First-principles data

gas-phase reaction BCl3(NH3) → BCl3 + NH3 / PBE0-D3(BJ) / B-N distance to the leaving ligand in the reactant: 1.612 Å / total Wiberg-Mayer bond order to the leaving ligand: 0.71 / relaxed force constant of the bond that breaks: 218 N/m / Bader charge on the leaving ligand in the reactant: 0.09 e / electronic dissociation energy to unrelaxed fragments: 216 kJ/mol
the gas-phase reaction BF3(NH2Me) → BF3 + MeNH2 / PBE0-D3(BJ) / B-N distance to the leaving ligand in the reactant: 1.655 Å / total Wiberg-Mayer bond order to the leaving ligand: 0.61 / relaxed force constant of the bond that breaks: 167 N/m / Bader charge on the leaving ligand in the reactant: 0.12 e / electronic dissociation energy to unrelaxed fragments: 227 kJ/mol